Simulation summary

GFN1-xTB (tight binding) run on GaAl5As6 (Pmm2, #25) finished: volume = 22.1 Å³ per atom
PBE run on AgCrZrSe4 (P2/m, #10) finished: a-axis lattice constant = 6.427 Å, b-axis length = 3.763 Å, cell parameter along the c axis = 6.823 Å
HSE06 run on (11-20) Zn2SSe surface (P3m1, #156), thickness t = 3.9 Å finished: calculated band gap = 3.97 eV
PBEsol run on WC-type TaC (P-6m2), (11-20) surface, 10.6 Å film finished: density of electronic states g(E) within roughly 0.2 eV on either side of the Fermi level = 0.608 states/eV per atom